DFT results

We ran DFT-r2SCAN on the (11-20) surface plane of hexagonal HfB2 (6.3-Å-thick slab) and found that its workfunction is 4.28 eV. In the lab, HfB2 (P6/mmm) shows a work function of 3.5 eV (thermionic emission).
We ran DFT-PBEsol on the (100) surface of AuCu3 (I4/mmm) (5.6 Å film) and found that its workfunction is 4.86 eV.